Simulation summary

According to RPBE, Hf grain-boundary diffusion in the (11$\bar{2}$2)[1$\bar{1}$00] symmetric tilt GB of HCP Ru (remark: the same calculation in r2SCAN missed its lab check) has an energy of substitutional Hf relative to the lowest-energy Hf configuration there of 0.00 eV and a relative energy of the substitutional Hf–vacancy pair on Ru sites, referenced to the most stable Hf state there of 1.58 eV.